Simulation summary

| Compound | Space group | Method | Result |
|---|---|---|---|
| LiCeO2 | P21/c | r2SCAN+U | cerium site moment 0.93 μ_B |
| Ti<sub>2</sub>Mn<sub>3</sub>Ge | R-3m | DFT-r2SCAN | titanium site moment -0.68 μ_B |
| Y<sub>12</sub>Fe<sub>6</sub>Ga | Im-3 | DFT-r2SCAN | yttrium site moment -0.14 μ_B; iron site moment 2.26 μ_B; gallium site moment 0.03 μ_B |
| Ca2Ir2O7 | Fd-3m | DFT-r2SCAN | iridium site moment 0.19 μ_B |